Crystal  Symmetry  Case  Theory  Electron effective mass m* [m_0]
Ga₃P₂Sb  #119  -  DFT (PBEsol)  0.07
hexagonal La2O2S  P-3m1  +0.8% biaxial strain in the (0001) plane  PBE+D3(BJ)  1.02